DFT results

La2NiRhO6 (P21/c) was studied in r2SCAN+U, where its nearest neighbours (Rh–O) equals 1.98 Å, its nearest neighbours (Ni–O) equals 2.04 Å and its nearest neighbours (La–O) equals 2.40 Å.
CaTi4(AsO4)6 (R-3) was studied in r2SCAN meta-GGA, where its field gradient Vzz (Ca) equals -5.44 ×10²¹ V/m², its field gradient's asymmetry (Ca) equals 0.00, its quadrupole coupling size (Ca) equals 5.37 MHz, its highest NQR line (Ca) equals 1.15 MHz, its field gradient Vzz (As) equals -2.60 ×10²¹ V/m² and its field gradient's asymmetry (As) equals 1.
Within r2SCAN meta-GGA, DyPdZn (P-62m) is found to have a mean Bader charge (Dy) of 1.56 e, a mean Bader charge (Pd) of -1.37 e and a mean Bader charge (Zn) of -0.19 e.
BiInS (C2/m) was studied in r2SCAN+rVV10, where its electron mass (along b) equals 0.13 m_e, its electron mass (normal to the ab plane) equals 0.13 m_e and its electron mass (along a) equals 0.31 m_e.
Ba2Pt3InGa4 (P-4m2) was studied in r2SCAN meta-GGA, where its states at the Fermi level equals 0.58 per eV per atom.
Within r2SCAN meta-GGA, Pt5Al (C2/m) is found to have an interband ε2 (3 eV) of 12 and an interband ε2 (5 eV) of 6.1.
Within r2SCAN meta-GGA, Sn(SO3)2 (P21/c) is found to have a volume of 14 Å³/atom.
Within r2SCAN meta-GGA, Nb2VW (Fm-3m) is found to have a reflectance (450 nm) of 54 %, a reflectance (550 nm) of 56 %, a reflectance (633 nm) of 56 % and a reflectance (650 nm) of 56 %.
Within r2SCAN meta-GGA, Mg2Zr3NiIr2Al (Amm2) is found to have a nearest neighbours (Ni–Al) of 2.36 Å, a nearest neighbours (Mg–Ni) of 2.57 Å, a nearest neighbours (Ir–Al) of 2.76 Å and a nearest neighbours (Zr–Ir) of 2.76 Å.
Li5Sr2Ag5 (Pmmm) was studied in r2SCAN meta-GGA, where its colour CIELAB (L*) equals 92, its colour CIELAB (a*) equals -1, its colour CIELAB (b*) equals 3 and its colour CIELAB (C*) equals 3.
Cs2GdScSe4 (P-3m1) was studied in r2SCAN+rVV10, where its magnetic moment equals 0.0 μB/atom.
Within r2SCAN meta-GGA, TiSiS (P4/nmm) is found to have a mean Bader basin volume (Ti) of 9.4 Å³, a mean Bader basin volume (Si) of 15.8 Å³ and a mean Bader basin volume (S) of 19.4 Å³.